Computed values

In substituting for Si in SrRh6Ge3Si (P-6m2) (1 in 6) was studied in DFT (PBEsol), where its DOS within ~0.4 eV of E$_F$ equals 0.432 states/eV per atom. A (11$\bar{2}$0)-oriented surface of Rb$_4$PtAs$_2$ (R$\bar{3}$m) (14.5 Å slab) was studied in HSE06 hybrid DFT (remark: doubtful: it includes the strain energy of another functional's geometry), where its surface energy σ equals 0.24 J/m2. A (110)-oriented surface of V$_3$S$_4$ (trivanadium tetrasulfide) (C2/m) (6.1 Å slab) was studied in DFT-LDA (remark: not the ground state), where its magnetization M equals 0.23 Bohr magnetons per atom. An isolated sheet of Cu$_2$ZrS$_3$ (P2$_1$/m) (2-layer) was studied in DFT-LDA (remark: doubtful: the cells may differ in a second way, such as a distortion that only some of them made, so their differences needn't come from the stated change), where its E$_{vac}$ − E$_{CBM}$ equals 4.83 eV. Within HSE12s, HfZr2S2Te3Se (Cm) is found to have a calculated E$_g$ of 0.00 eV. Within DFT-LDA, a (100)-oriented surface of ZnAl (P4/nmm) (12.7 Å slab) is found to have an E$_{vac}$ − E$_F$ of 4.28 eV. The (100) surface of W4Mn (I4/m) (10.3 Å film) was studied in HSE06 hybrid DFT (remark: doubtful: it includes the strain energy of another functional's geometry), where its surface energy σ equals 3.21 J/m2. A (11$\bar{2}$0)-oriented surface of RbCrVCl$_6$ (P312) (12.4 Å slab) was studied in DFT (PBEsol) (remark: doubtful: the gap is so narrow that the bands may be crossed or inverted), where its calculated E$_g$ equals 0.12 eV. A lithium dopant on a germanium site in orthorhombic copper germanium selenide (Imm2) (1 in every 5 substituted) was studied in rev-vdW-DF2 (remark: doubtful: it includes the strain energy of another functional's geometry), where its ΔE$_{sub}$ equals -1.11 eV. A neutral Pb-on-Po antisite in PbPo (Fm-3m) (32-atom cell, Po-rich) was studied in BEEF-vdW (remark: doubtful: it includes the strain energy of another functional's geometry), where its E$_f$ equals 2.23 eV. A (010)-oriented surface of VMo$_3$ (Immm) (8.7 Å slab) was studied in DFT-LDA, where its E$_{vac}$ − E$_F$ equals 5.09 eV. Li substituting for Nb in NbRu2Al (Fm-3m) (12.5% Li) was studied in r²SCAN+SOC, where its DOS within ~0.4 eV of E$_F$ equals 0.412 states/eV per atom. Within HSE06 hybrid DFT, AgCdGaTeSe$_2$ (Cc) is found to have an E$_{form}$ of -0.54 eV/atom. Within MS-PBEl, a (11$\bar{2}$0) slab of TiMoC (thickness ~8 Å, Hf replacing the outermost Ti atoms) is found to have a DOS within ~0.2 eV of E$_F$ of 0.714 states/eV per atom. A (10$\bar{1}$0)-oriented surface of FrSnAs (P6$_3$mc) (14.6 Å slab) was studied in HSE06 hybrid DFT, where its calculated E$_g$ equals 0.00 eV. Within r2SCAN meta-GGA, a (010)-oriented surface of ScWN$_3$ (P2$_1$/m) (3.5 Å slab) is found to have an E$_{vac}$ − E$_{CBM}$ of 2.88 eV.